{"formula": "IrNiSi4", "sg": "R-3m", "xc": "PBEsol", "calculated bandgap [eV]": 0.00}
{"formula": "β-Ga2Se3", "case": "-2.25% biaxial strain in the (001) plane, other dimensions held", "xc": "HSE06@PBE", "calculated bandgap [eV]": 2.03, "experiment": "unstrained Ga2Se3 (β, Cc): band gap 1.98 eV (300 K, indirect, optical absorption)"}
{"formula": "HfVS4", "sg": "P-3m1", "xc": "r2SCAN", "calculated bandgap [eV]": 0.00}
{"formula": "W3MoSe4Te4", "sg": "Pmm2", "xc": "HSE06", "calculated bandgap [eV]": 1.15}